Computed values

At the r²SCAN level, Ir substituting for Si in 2H-SiC in P63mc (2.78% Ir) (remark: doubtful) shows a net spin magnetic moment per cell of 1 Bohr magnetons and a largest on-site spin moment of 0.285 Bohr magnetons.
At the PET-OMat-S (machine-learned potential) level, InAl3SbAs3 in P1 shows a V/N of 27 Å^3/atom.
At the r²SCAN level, a (100)-oriented orthorhombic antiperovskite Sr3SiO surface (slab thickness = 10.6 Å) shows an ionization energy of 1.9 eV.
According to r²SCAN, Cd substituting for Al (8-fold site) in CoNi2Cu3Al6 in Cmmm (16.7% Cd) has a D(E) averaged from about 0.4 eV below to about 0.4 eV above EF of 0.298 states/eV per atom, a spin polarization near the Fermi level of -2.59 %, a net spin magnetic moment per cell of 0.487 Bohr magnetons and a largest on-site spin moment of 0.584 Bohr magnetons.
According to HSE06, a (100)-oriented ordered Hg0.75Zn0.25Te surface in I-42m (slab thickness = 16.0 Å) has a computed energy gap of 1.4 eV.
At the GGA-PBEsol level, a V_Al× center in La2AlSi2 (lanthanum aluminum silicide) in P4/mbm (pure-element reservoirs, 30-atom supercell) shows an E_form of 1.7 eV.
At the HISS level, GdSbO4 in P2/c shows a V/N of 13 Å^3/atom.
According to MACE-MPA-0 (machine-learned potential), the (110) surface of PdCuZnAl intermetallic in P4mm (slab thickness = 12.9 Å) has a surface formation energy of 1.1 J/m^2.
According to vdW-DF-cx+U, CoSeBr in C2/m (remark: doubtful) has an effective mass of electrons of 0.52 m0.
According to r²SCAN+rVV10, an As_Zn center in zinc telluride in P6422 (1 out of 12) has a net spin magnetic moment per cell of 1 Bohr magnetons and a largest on-site spin moment of 0.407 Bohr magnetons.
At the MS-PBEl level, the (101) surface of YTi2Rh3 intermetallic in P4/mmm (slab thickness = 8.8 Å) (remark: doubtful: it includes the strain energy of another functional's geometry) shows a surface formation energy of 2.1 J/m^2.
At the GGA-PBEsol level, RbAu3Si (rubidium gold silicide) in R3m shows a stiffness matrix element C11 of 55.26 GPa, a stiffness matrix element C12 of 137.5 GPa, a stiffness matrix element C13 of 49.38 GPa, a stiffness matrix element C33 of 73.16 GPa and a stiffness matrix element C44 of -55.39 GPa.
At the GGA-PBEsol level, an Al_Ni× center (site 1 of 3) in Ru2CoNi3Al6 intermetallic in P3m1 (pure-element reservoirs, 36-atom supercell) shows an E_form of 1.2 eV.
According to GGA-PBEsol, Cs3Au2Br (cesium gold bromide) in P4/mmm has a stiffness matrix element C13 of 10.03 GPa, a stiffness matrix element C33 of 25.02 GPa, a stiffness matrix element C44 of 9.81 GPa, a Poisson's ratio νH in the Hill approximation of 0.254, an aggregate compressional wave velocity VP of 2.035 km/s and a S-wave velocity of the polycrystalline material of 1.169 km/s.
According to HSE06, Mg4PdAl intermetallic in I422 (remark: doubtful: it includes the strain energy of another functional's geometry) has a ΔHf of -0.4 eV atom⁻¹.
According to AM05, CsKPdH4 (cesium potassium palladium hydride) in I-4m2 has an effective mass of electrons of 0.70 m0.
At the SevenNet-0 (machine-learned potential) level, a V_Si× center (next to 2 C and 2 Ge) in SnSi7C2Ge6 in Imm2 (pure-element reservoirs, 32-atom supercell) (remark: doubtful: it relaxed to a cell whose proportions differ from the given one's by over 8%) shows an E_form of 1.0 eV.
At the PET-MAD-S 1.6 (machine-learned potential) level, InGa4AlSb6 (indium gallium aluminum antimonide) in Cm shows a VRH shear modulus G of 27.79 GPa, an aggregate Young's modulus Y (VRH) of 69.85 GPa, a Poisson's ratio νH in the Hill approximation of 0.257, a Vickers hardness (empirical model) of 4.196 GPa, an aggregate compressional wave velocity VP of 3.997 km/s and a S-wave velocity of the polycrystalline material of 2.286 km/s.
According to HSE06, Ca8Mg4Pd11AuAs16 in I-4m2 has a D(E) averaged from about 0.4 eV below to about 0.4 eV above EF of 0.303 states/eV per atom.
At the r²SCAN level, potassium hexafluoroplatinate(V) in R-3m shows a computed energy gap of 0.0 eV.
At the HSE06 level, a V_Mg× center (4-fold site) in Mg5Ga4Al4 intermetallic in P-1 (26 atoms per supercell) shows a D(E) averaged from about 0.4 eV below to about 0.4 eV above EF of 0.368 states/eV per atom.
According to r²SCAN, HgZn3Te4 in Pm has a unit-cell parameter a of 7.234 Å, a b-axis lattice constant of 4.382 Å and a c of 7.617 Å.
At the r²SCAN level, Te substituting for P (next to 3 Cu and 6 Mn) in La2Cu9Mn3P7 in P-6 (1 in 14) (remark: not the ground state) shows a unit-cell parameter a of 9.704 Å, a c of 3.928 Å, an average bond length at the dopant site (9 nearest neighbors) of 2.802 Å and a lattice volume change on a per-atom basis of 2.564 %.
According to GAM, an In_Y× center in Y3PdAuAgIn3 in P3 (pure-element reservoirs, 27-atom supercell) (remark: doubtful: it includes the strain energy of another functional's geometry) has an E_form of 1.1 eV.
According to GGA-PBEsol, a Ni_Ag center in tetragonal silver indium diselenide (1 out of 8) has a computed HOMO-LUMO gap of 0.000 eV.
At the HSE06 level, a (100) film of Ca4GeS5 (thickness ≈ 9 Å, indices referred to the ordered cell) shows a computed energy gap of 3.1 eV.
According to HSE06, wurtzite magnesium selenide has a unit-cell parameter a of 4.229 Å and a c of 6.814 Å. In the lab, it shows a = 4.145, c = 6.723 Å (hexagonal).
According to MS-PBEl, a Ge_B center in NaBC in P-6m2 (1 out of 12) (remark: doubtful: it includes the strain energy of another functional's geometry) has a substitution energy E_sub of 2.8 eV.
At the AM05 level, LaZn2Ga2 intermetallic in Fmmm shows a D(E) averaged from about 0.4 eV below to about 0.4 eV above EF of 0.340 states/eV per atom.
At the GGA-PBEsol level, PdAuSb4 in P4/mmm shows a stiffness matrix element C33 of 119.5 GPa, a stiffness matrix element C44 of 5.65 GPa, a Poisson's ratio νH in the Hill approximation of 0.445, an aggregate compressional wave velocity VP of 3.453 km/s, a S-wave velocity of the polycrystalline material of 1.091 km/s and a ΘD (elastic) of 127.3 K.
According to r²SCAN, HfTi3C2N2 in P4mm has a D(E) averaged from about 0.2 eV below to about 0.2 eV above EF of 0.268 states/eV per atom.
According to r²SCAN, a Li_Ag center (site 6 of 6) in Ag2Cu intermetallic in P3m1 (1 out of 24) has a substitution energy E_sub of -0.4 eV.